Computed values

According to hybrid DFT (HSE06), the Nb_Al defect in alpha-alumina (charge +1, spin 1/2, about C1 symmetry, nucleus: Nb with 6 O at 1.90 to 2.09 Å, part of the defect and with the most spin) (remark: transition-metal guests' couplings missed their lab check; much of the isotropic part may be the PAW potential's error; the PAW potential put a test molecule's isotropic part far off; the orbital term is left out, and may be large) has a principal component of A(⁹³Nb) with the smallest absolute value of -128 MHz, a ⁹³Nb HFC principal value (middle in magnitude) of -168 MHz, a ⁹³Nb principal hyperfine coupling constant of largest magnitude of -486 MHz and a core-polarisation (CP) term in the isotropic HFCC of niobium-93 of -50.1 MHz.